Calculated properties

Calculations on a neutral platinum-on-silicon antisite (PtSi) (site 2 of 3) in Ca₂RuPt₃Si₄ (P4̄m2, #115) (30-atom host supercell) with r2SCAN yield a mean radial displacement of the defect's first coordination shell (positive outward) of 0.204 Å and a maximum host-atom displacement of 0.213 Å.

Calculations on the neutral aluminum vacancy (VAl) in Al₂Si₂O₇ (P2₁/c, #14) (44-atom host supercell) with r2SCAN yield a mean radial displacement of the defect's first coordination shell (positive outward) of 0.250 Å and a maximum host-atom displacement of 0.483 Å.